* MnPtBr₆ (No. 148): r²SCAN+U+rVV10, averaged at 300 K average hole effective mass 2.62 m_e
* CaTaO3(OH) (Pc): DFT-HSE06 calculated bandgap 4.64 eV
* 1T-CoTe₂, spin-unpolarized: r²SCAN+rVV10 E_f -0.17 eV/atom; vs measured: CoTe2 (Pnnm): formation enthalpy -19.5 kcal/mol (measured at 603-723 K, corrected to 298 K with estimated heat capacity change, emf cell)
* AcB2C2 (P4/mbm): DFT-r2SCAN E_f -0.43 eV/atom